HfO2 (#29), pair made of interstitial hydrogen and interstitial hydrogen (H_i–H_i), charge +1, spin 1/2, about C1 symmetry, nucleus: Hf with 7 O at 2.03 to 2.27 Å, 4.65 Å from the atom with the most spin; HSE06 hybrid DFT (remark: hardly checked against measurements for such a metal; this charge is never the stable one; the electron may be partly the host's own; the orbital term is left out, and may be large; the isotropic part lacks core polarization); isotropic hyperfine coupling constant of ¹⁷⁷Hf 22.8 MHz; axial part (A∥ − A_iso)/2 of the ¹⁷⁷Hf hyperfine tensor 0.73 MHz